DFT results

ordered Ni5AlSe1.5S0.5 (Amm2, orthorhombic) by rev-vdW-DF2 → cell volume per atom 14.3 Å3/atom
ordered Ni2BiSbAs1.5P0.5 (P1, triclinic) by PBEsol → cell volume per atom 17.9 Å3/atom
CRb (Pnma, orthorhombic) by PET-OMAD-S (machine-learned potential) → cell volume per atom 26.3 Å3/atom
Cu2MnRb2Te4 (C2/m, monoclinic) by r2SCAN → cell volume per atom 30.6 Å3/atom